Calculated properties

RbCrSe2 in R3m, (11-20) surface, 7.6 Å film | DFT (r2SCAN) | average distance from each atom to its closest neighbor: 2.670 angstrom | geometric slab thickness excluding atomic radii: 7.084 angstrom | minimum nearest-neighbour distance: 2.401 angstrom
orthorhombic YGe2NbO6 in Amm2, no. 38, (010) surface, film 9.3 angstroms in thickness | HISS | E_vac − E_CBM: 3.04 eV
CaMgSbI in R-3m, sheet, 1 layer | r²SCAN+D3(BJ) | formation energy per atom: -1.32 eV per atom
monoclinic Ca2YAgSe4 in P2/m, no. 10 | hybrid DFT (HSE06) | formation energy per atom: -1.78 eV per atom